Computed values

compound, symmetry, functional, remark, E_f [eV per atom]
SnGe₂SiO₈, C2/m, DFT (r2SCAN), -, -2.08
Zn₂HfSnO₆, R3, r2SCAN+rVV10, doubtful: it includes the strain energy of another functional's geometry, -2.42
CuIn₃, Immm, DFT (LDA), doubtful: it includes the strain energy of another functional's geometry, 0.10
Ga2In2AsSb3, Pm, r2SCAN+rVV10, doubtful: it includes the strain energy of another functional's geometry, -0.22
PdAu2Sn, F-43m, DFT (PBE), -, -0.18
ZnIn₂HfO₆, R3̄, DFT (PBE), -, -2.02
TiSn₅N₈, F4̄3m, PET-OMAD-S (machine-learned potential), -, -0.16
Co₃PdMn₂, P3m1, DFT (r2SCAN), doubtful: it includes the strain energy of another functional's geometry, 0.24
W₂Sn₂S₅Se₃, Cm, DFT (LDA), -, -0.50
Cu2SSe, P3m1, DFT (r2SCAN), doubtful: it includes the strain energy of another functional's geometry, -0.22
VWB₄, P6̄m2, DFT (r2SCAN), doubtful: it includes the strain energy of another functional's geometry, -0.51
La₂MnVO₆, P4/mmm, DFT (PBE), -, -2.71
Sn₃STe₂, I4/mmm, DFT (PBEsol), -, -0.29
Ti₃Ni₃Al₂, Pm, DFT (PBE), doubtful: it includes the strain energy of another functional's geometry, -0.40
MgGe2Sn3O6, P4mm, DFT (LDA), doubtful: it includes the strain energy of another functional's geometry, -1.59
ordered Hf₀.₂₅Zr₀.₇₅O₂, R3̄m, DFT (LDA), doubtful: it includes the strain energy of another functional's geometry, -4.04